{"formula": "rhombohedral TiNiSi4", "sg": "R-3m", "xc": "WC", "remark": "doubtful: it includes the strain energy of another functional's geometry", "formation energy [eV/atom]": -0.40}
{"formula": "LaBiAl2O6", "sg": "I-42m", "xc": "BLYP", "remark": "doubtful: it includes the strain energy of another functional's geometry", "formation energy [eV/atom]": -2.77}
{"formula": "1T-rhodium ditelluride", "xc": "MACE-MPA-0 (machine-learned potential)", "remark": "doubtful: it includes the strain energy of another functional's geometry", "formation energy [eV/atom]": -0.41}
{"formula": "tetragonal RbPbInP2", "sg": "P-4m2", "xc": "DFT-PBE", "formation energy [eV/atom]": -0.11}